BaAl2S4 (Cccm, No. 66) was studied in DFT-PBEsol, where its computed E_gap equals 3.7 eV. Experiment gives BaAl2S4 (cubic, Pa-3) a band gap of 4.1 eV.
Mg4Zr5 (100) (I4/mmm, No. 139) (4.7 Å film) was studied in hybrid DFT (HSE06), where its computed E_gap equals 0.0 eV.
A (001) film of RuFeIr3 (about 10 Å thick (on the ordered crystal's own axes), with Pt for the outermost Ir) was studied in DFT-PBEsol, where its computed E_gap equals 0.0 eV.
Within HISS, Ni3Ge2 (10-11) (R-3m, No. 166) (8.3 Å film) is found to have a computed E_gap of 0.0 eV.
Within DFT (r2SCAN), Cs2PtH4 (100) (P42/mnm, No. 136) (6.1 Å film) is found to have a computed E_gap of 3.4 eV.
Within MS-PBEl, ordered PdTe0.5SeS0.5 (P21, No. 4) is found to have a computed E_gap of 0.0 eV.
Within HSEsol, MgSc5Cu3Ni3 (Imm2, No. 44) is found to have a computed E_gap of 0.0 eV.
Within hybrid DFT (HSE06), Y4InSe3 (I4/mmm, No. 139) is found to have a computed E_gap of 0.0 eV.